Simulation summary

## low-density a-InGaZnO$_4$ model with ρ = 4.75 g·cm⁻³, O atom (bonded to 2 In and 1 Zn; 3.92 Å from the defect) at interstitial H (charge +1; as a hydroxyl; nearest metals Ga at 2.6 Å, In at 2.8 Å, Ga at 2.9 Å, Zn at 3.0 Å and Zn at 3.4 Å)
r2SCAN results
remark: such values missed their lab check; a learned potential made the glass
¹⁷O NMR quadrupolar coupling parameter C_Q: 5.69 MHz
asymmetry parameter η of the electric field gradient tensor: 0.45